Calculated properties

Task: estimate the r²SCAN result for the point defect H_i in Li3Ca3Nd3Mg17Zn3 (R3m) (remark: 4f moments left out).
Answer: change of the cell's net moment with one H atom added -0.39 μB

Q: What does revTPSS give for the point defect H_i in PdIn3 (Cmcm)?
A: The change of the cell's net moment with one H atom added is 0.00 μB.

Task: estimate the r2SCAN+rVV10 result for the point defect H_i in Ni4GeAs3 (P63/mmc).
Answer: change of the cell's net moment with one H atom added 0.00 μB

Task: estimate the r²SCAN result for the point defect H_i in Ta2VB4 (Immm).
Answer: change of the cell's net moment with one H atom added 0.00 μB

Task: estimate the r²SCAN result for the point defect H_i in Nb6SbTe (Pm-3).
Answer: change of the cell's net moment with one H atom added 0.00 μB

Task: estimate the r²SCAN result for the point defect H_i in Sc2Ni4Al3 (Cmce).
Answer: change of the cell's net moment with one H atom added 0.00 μB

Task: estimate the r²SCAN result for interstitial H in MgSiN2 (R-3m).
Answer: change of the cell's net moment with one H atom added 1 μB

Q: What does r²SCAN give for interstitial H in Er5Pd2Cu2 (I4/mmm) (remark: 4f moments left out)?
A: The change of the cell's net moment with one H atom added is -0.95 μB.

Q: What does r²SCAN give for the point defect H_i in MoGeSi (I4mm)?
A: The change of the cell's net moment with one H atom added is 0.00 μB.

Q: What does r²SCAN give for the point defect H_i in PtCuBe2 (Fm-3m)?
A: The change of the cell's net moment with one H atom added is 0.00 μB.

Task: estimate the r²SCAN result for interstitial H in La3Pt8Bi (R3m).
Answer: change of the cell's net moment with one H atom added 0.00 μB

Task: estimate the r²SCAN result for interstitial H in ZrTaC2 (R-3m).
Answer: change of the cell's net moment with one H atom added 0.00 μB

Q: What does r²SCAN give for the point defect H_i in W3Mo3Ge2Si10 (Cmmm)?
A: The change of the cell's net moment with one H atom added is 0.00 μB.

Task: estimate the r2SCAN+rVV10 result for the point defect H_i in AgInTe2 (Pna21).
Answer: change of the cell's net moment with one H atom added 0.48 μB

Q: What does r²SCAN give for the point defect H_i in MnP-type PtGe (Pnma)?
A: The change of the cell's net moment with one H atom added is 0.00 μB.

Task: estimate the MS2 result for the point defect H_i in NaAu4In2 (I4/mmm).
Answer: change of the cell's net moment with one H atom added 0.00 μB

Task: estimate the r²SCAN result for the point defect H_i in TiMo2B4 (Immm).
Answer: change of the cell's net moment with one H atom added 0.00 μB

Task: estimate the SCAN result for interstitial H in ZnAl2SnP4 (I-4).
Answer: change of the cell's net moment with one H atom added 0.00 μB